First-principles data

Within r2SCAN+D3(BJ), a neutral Au vacancy in Ca4AuZn (P4/mmm) (24-atom cell) is found to have a density of states within about 0.4 eV of the Fermi energy of 0.793 states/eV per atom.